Simulation summary

At the HSE06 + Boltzmann transport with a constant mean free path level, beta1-NiZn (P4/mmm) (r2SCAN structure) (remark: the same calculation in r2SCAN missed its lab check; so anisotropic that a polycrystal's value can lie far from the mean) shows a Hall carrier concentration n_H at 295 K (from the magnitude of the mean R_H) of 21.2 ×10²² cm⁻³ and a μ_H/λ at 295 K (mean free path λ in nm) of 0.298 cm²/(V s). At the r²SCAN level, an O atom (bonded to 3 In and 1 Zn at 1.96 to 2.21 Å) in amorphous phase of In-Ga-Zn-O with 4:2:3 cation stoichiometry (undefected host, quenched structure no. 1) (remark: such values missed their lab check; a learned potential made the glass) shows a ¹⁷O quadrupolar coupling constant C_Q of 2.46 MHz and an EFG tensor asymmetry of 0.63.